clean TiN(100) surface, reaction CF3COOH → O2CCF3* + H* (with the H going to the surface's N), surface cell area 1.16 nm², p = 10 Pa by transition-state theory on optB88-vdW//r²SCAN+rVV10 (remark: r2SCAN+rVV10 missed its lab check on sticking probabilities; no saddle was found; the product can fall back, so it assumes a further step that takes 1 s) => log10 of the site-normalized net reaction rate in s⁻¹ at 150 °C, with competing channels neglected 4.4, log10 of the site-normalized net reaction rate in s⁻¹ at 250 °C, with competing channels neglected 4.0, log10 of the site-normalized net reaction rate in s⁻¹ at 350 °C, with competing channels neglected 1.3, log10 of the site-normalized net reaction rate in s⁻¹ at 450 °C, with competing channels neglected -0.7